Within r²SCAN+SOC, CdHg3SeTe3 in Pmm2, #25 (keeping the Hg3ZnSeTe3 lattice) is found to have a calculated Eg of 0.00 eV.